formula & space group & method & remark & result \\
\hline
KHgF$_3$ & No. 221 & HSE06 & - & theoretical smallest valence-to-conduction band separation at the same k-point 5.26 eV \\
KPt2B2 & I4/mmm & r2SCAN & - & ΔH$_f$ -0.11 eV/atom \\
NaLaZrO$_4$ & No. 62 & r2SCAN & - & ΔH$_f$ -3.32 eV/atom \\
Pt5Al2B & I-42m & r2SCAN & - & net magnetic moment μ 0.00 μB/atom \\
Li$_2$MgZrO$_4$ & No. 119 & r2SCAN & - & ΔH$_f$ -2.95 eV/atom \\
MgTiO$_2$(OH)$_2$ & No. 6 & r2SCAN, at 0 K, by one route & - & P$_s$ 52.9 μC cm⁻² \\
GaAlSe$_2$ & No. 160 & r2SCAN+rVV10 with independent particles and HSE06's gap, where absorption reaches 1 per μm & by direct transitions alone, 0.70 eV above the indirect gap & optical absorption edge taken at α = 1 μm⁻¹ 2.55 eV \\
K$_2$SO$_3$ & No. 164 & r2SCAN & - & net magnetic moment μ 0.00 μB/atom \\
NaLi$_4$AuO$_4$ & No. 12 & r2SCAN+rVV10 & - & net magnetic moment μ 0.00 μB/atom \\
AgPbScS$_3$ & No. 44 & r2SCAN & - & net magnetic moment μ 0.00 μB/atom \\
ThVN$_3$ & No. 46 & HSE06 & - & theoretical smallest valence-to-conduction band separation at the same k-point 2.12 eV \\
Nb$_2$MoGe & No. 131 & r2SCAN & - & net magnetic moment μ 0.00 μB/atom \\